Computed values

1. hexagonal TaN (space group No. 187), WC structure, strained along the (0001) normal, in-plane lattice vectors fixed: GGA-PBEsol (remark: past the first instability in r2SCAN) true tensile stress (at 15% tensile strain) 83.9 GPa, true tensile stress (at 18% tensile strain) 92.9 GPa, true tensile stress (at 21% tensile strain) 100.2 GPa, true tensile stress (at 24% tensile strain) 105.8 GPa, true tensile stress (at 27% tensile strain) 109.9 GPa, true tensile stress (at 30% tensile strain) 112.7 GPa
2. cubic ScAl$_3$ (space group No. 221), Cu3Au-type (L1_2), tensile loading in the [100] direction, zero transverse and shear stresses: GGA-PBEsol true tensile stress (at 1% tensile strain) 1.79 GPa, true tensile stress (at 2.5% tensile strain) 4.34 GPa, true tensile stress (at 5% tensile strain) 8.00 GPa, true tensile stress (at 7.5% tensile strain) 11.0 GPa, true tensile stress (at 10% tensile strain) 13.0 GPa, true tensile stress (at 12.5% tensile strain) 14.1 GPa
3. cubic GaAs (space group No. 216), one-dimensional strain normal to (111), laterally clamped: RPBE true tensile stress (at 1.2% tensile strain) 1.39 GPa, true tensile stress (at 3% tensile strain) 3.31 GPa, true tensile stress (at 6% tensile strain) 6.03 GPa, true tensile stress (at 9% tensile strain) 8.03 GPa, true tensile stress (at 12% tensile strain) 9.21 GPa, true tensile stress (at 13.8% tensile strain) 9.39 GPa
4. NbN (space group Fm-3m), in tension along [111], other stresses relaxed: r²SCAN (remark: in r2SCAN the structure is unstable, or nearly so, even before it's strained) true tensile stress (at 60% tensile strain) 98.4 GPa
5. MoS2 (space group P63/mmc), 2H polytype, in tension along [2-1-10], other stresses relaxed: optB88-vdW true tensile stress (at 13.8% tensile strain) 15.1 GPa, true tensile stress (at 14.4% tensile strain) 15.3 GPa
6. cubic CoSi$_2$ (space group No. 225), fluorite structure, uniaxial tension along [111], all other stress components relaxed: GGA-PBEsol true tensile stress (at 1% tensile strain) 2.38 GPa, true tensile stress (at 2.5% tensile strain) 5.64 GPa, true tensile stress (at 5% tensile strain) 10.1 GPa, true tensile stress (at 7.5% tensile strain) 12.4 GPa, true tensile stress (at 8.8% tensile strain) 12.8 GPa, true tensile stress (at 10% tensile strain) 13.1 GPa
7. cubic Mo (space group No. 229), one-dimensional strain normal to (110), laterally clamped: RPBE true tensile stress (at 1.2% tensile strain) 4.53 GPa, true tensile stress (at 3% tensile strain) 10.7 GPa, true tensile stress (at 6% tensile strain) 19.5 GPa, true tensile stress (at 9% tensile strain) 26.4 GPa, true tensile stress (at 12% tensile strain) 31.4 GPa, true tensile stress (at 15% tensile strain) 34.9 GPa
8. MoSi2 (space group I4/mmm), C11b structure, under a constant hydrostatic pressure of 4 GPa, in tension along [100], other stresses relaxed, stress and strain counted from the hydrostatic state: r²SCAN (remark: past the first instability in r2SCAN) true tensile stress (at 15% tensile strain) 41.4 GPa, true tensile stress (at 16.2% tensile strain) 42.5 GPa, true tensile stress (at 17.5% tensile strain) 41.3 GPa, true tensile stress (at 20% tensile strain) 34.1 GPa
9. cubic AlRu (space group No. 221), one-dimensional strain normal to (111), laterally clamped: RPBE (remark: past the first instability in r2SCAN) true tensile stress (at 18% tensile strain) 27.7 GPa, true tensile stress (at 21% tensile strain) 28.1 GPa, true tensile stress (at 24% tensile strain) 28.0 GPa, true tensile stress (at 27% tensile strain) 28.2 GPa, true tensile stress (at 30% tensile strain) 28.3 GPa, true tensile stress (at 33% tensile strain) 28.3 GPa
10. cubic C (space group No. 227), tensile loading in the [111] direction, uniaxial stress state: r²SCAN true tensile stress (at 13.8% tensile strain) 86.3 GPa, true tensile stress (at 15% tensile strain) 75.3 GPa
11. cubic Fe (space group No. 229), tensile loading in the [111] direction, uniaxial stress state: RPBE (remark: functionals differ widely for this metal; past the first instability in PBEsol) true tensile stress (at 25% tensile strain) 24.3 GPa, true tensile stress (at 27.5% tensile strain) 24.6 GPa, true tensile stress (at 30% tensile strain) 24.6 GPa, true tensile stress (at 32.5% tensile strain) 24.4 GPa, true tensile stress (at 35% tensile strain) 24.1 GPa, true tensile stress (at 37.5% tensile strain) 23.6 GPa
12. BaTiO3 (space group P4mm), tetragonal perovskite structure, in tension along [001], other stresses relaxed: RPBE (remark: in r2SCAN the structure is unstable, or nearly so, even before it's strained) true tensile stress (at 25% tensile strain) 5.68 GPa, true tensile stress (at 27.5% tensile strain) 6.98 GPa, true tensile stress (at 30% tensile strain) 8.27 GPa, true tensile stress (at 32.5% tensile strain) 9.64 GPa, true tensile stress (at 35% tensile strain) 10.8 GPa, true tensile stress (at 37.5% tensile strain) 11.6 GPa
13. cubic Ge (space group No. 227), pulled along [111] under a steady isostatic pressure of 8 GPa, otherwise free to deform, stress and strain zeroed after pressurization: r²SCAN true tensile stress (at 1% tensile strain) 1.83 GPa, true tensile stress (at 2.5% tensile strain) 4.54 GPa, true tensile stress (at 5% tensile strain) 8.84 GPa, true tensile stress (at 7.5% tensile strain) 12.7 GPa, true tensile stress (at 10% tensile strain) 16.0 GPa, true tensile stress (at 12.5% tensile strain) 18.5 GPa
14. cubic Ni (space group No. 225), tensile loading in the [110] direction, uniaxial stress state: r²SCAN true tensile stress (at 10% tensile strain) 11.3 GPa, true tensile stress (at 12.5% tensile strain) 9.96 GPa
15. AlN (space group No. 186), ordered alloy with Zn on 1 of 8 Al sites, WZ structure, P3m1 Al$_7$ZnN$_8$ cell, charge state q = 0, tension ∥ [0001], other σ$_{ij}$ = 0: RPBE true tensile stress (at 1% tensile strain) 2.29 GPa, true tensile stress (at 2.5% tensile strain) 6.45 GPa, true tensile stress (at 5% tensile strain) 14.1 GPa, true tensile stress (at 7.5% tensile strain) 21.3 GPa, true tensile stress (at 10% tensile strain) 27.5 GPa, true tensile stress (at 12.5% tensile strain) 32.1 GPa
16. cubic Ta (space group No. 229), constant hydrostatic P = −2 GPa, tension ∥ [100], other σ$_{ij}$ relaxed, σ and ε referenced to the state under P alone: GGA-PBEsol true tensile stress (at 15% tensile strain) 14.3 GPa, true tensile stress (at 16.7% tensile strain) 14.6 GPa, true tensile stress (at 17.5% tensile strain) 14.6 GPa, true tensile stress (at 18.8% tensile strain) 14.1 GPa, true tensile stress (at 20% tensile strain) 13.2 GPa
17. cubic InP (space group No. 216), constant hydrostatic P = −2 GPa, tension ∥ [100], other σ$_{ij}$ relaxed, σ and ε referenced to the state under P alone: GGA-PBEsol true tensile stress (at 1% tensile strain) 0.58 GPa, true tensile stress (at 2.5% tensile strain) 1.49 GPa, true tensile stress (at 5% tensile strain) 3.09 GPa, true tensile stress (at 7.5% tensile strain) 4.77 GPa, true tensile stress (at 10% tensile strain) 6.49 GPa, true tensile stress (at 12.5% tensile strain) 8.22 GPa
18. cubic TiN (space group No. 225), constant hydrostatic P = −2 GPa, tension ∥ [111], other σ$_{ij}$ relaxed, σ and ε referenced to the state under P alone: RPBE true tensile stress (at 1% tensile strain) 3.99 GPa, true tensile stress (at 2.5% tensile strain) 9.84 GPa, true tensile stress (at 5% tensile strain) 19.3 GPa, true tensile stress (at 7.5% tensile strain) 28.2 GPa, true tensile stress (at 10% tensile strain) 36.8 GPa, true tensile stress (at 12.5% tensile strain) 44.9 GPa
19. orthorhombic NiSi (space group No. 62), MnP prototype, b < a < c setting, [110] tensile loading, other stresses relaxed to zero: r²SCAN (remark: not well converged with the k-mesh, so an early peak may not be real) true tensile stress (at 1% tensile strain) 3.00 GPa, true tensile stress (at 2.5% tensile strain) 6.97 GPa, true tensile stress (at 5% tensile strain) 12.1 GPa, true tensile stress (at 7.5% tensile strain) 16.3 GPa, true tensile stress (at 10% tensile strain) 18.9 GPa, true tensile stress (at 12.5% tensile strain) 20.0 GPa
20. cubic BAs (space group No. 216), tensile loading in the [110] direction, uniaxial stress state: r²SCAN true tensile stress (at 1% tensile strain) 3.08 GPa, true tensile stress (at 2.5% tensile strain) 7.37 GPa, true tensile stress (at 5% tensile strain) 13.6 GPa, true tensile stress (at 7.5% tensile strain) 18.8 GPa, true tensile stress (at 10% tensile strain) 23.1 GPa, true tensile stress (at 12.5% tensile strain) 26.5 GPa
21. cubic Al (space group No. 225), tensile loading in the [100] direction, uniaxial stress state: RPBE true tensile stress (at 1% tensile strain) 0.67 GPa, true tensile stress (at 2.5% tensile strain) 1.66 GPa, true tensile stress (at 5% tensile strain) 3.18 GPa, true tensile stress (at 7.5% tensile strain) 4.56 GPa, true tensile stress (at 10% tensile strain) 5.84 GPa, true tensile stress (at 12.5% tensile strain) 6.98 GPa
22. cubic Ir (space group No. 225), pulled along [111] under a steady isostatic pressure of 4 GPa, otherwise free to deform, stress and strain zeroed after pressurization: r²SCAN (remark: past the first instability in r2SCAN) true tensile stress (at 10% tensile strain) 46.7 GPa, true tensile stress (at 12.5% tensile strain) 51.0 GPa, true tensile stress (at 15% tensile strain) 52.9 GPa, true tensile stress (at 17.5% tensile strain) 53.6 GPa, true tensile stress (at 20% tensile strain) 53.3 GPa, true tensile stress (at 22.5% tensile strain) 51.9 GPa
23. rhombohedral Al$_2$O$_3$ (space group No. 167), corundum phase, strained along the (0001) normal, zero transverse strain: RPBE true tensile stress (at 1.2% tensile strain) 5.22 GPa, true tensile stress (at 3% tensile strain) 12.6 GPa, true tensile stress (at 6% tensile strain) 23.9 GPa, true tensile stress (at 9% tensile strain) 34.0 GPa, true tensile stress (at 12% tensile strain) 42.7 GPa
24. WSi2 (space group I4/mmm), C11b structure, in uniaxial strain normal to (001), lateral lattice held: GGA-PBEsol (remark: past the first instability in r2SCAN) true tensile stress (at 12% tensile strain) 36.2 GPa, true tensile stress (at 15% tensile strain) 37.9 GPa, true tensile stress (at 18% tensile strain) 38.3 GPa, true tensile stress (at 21% tensile strain) 36.9 GPa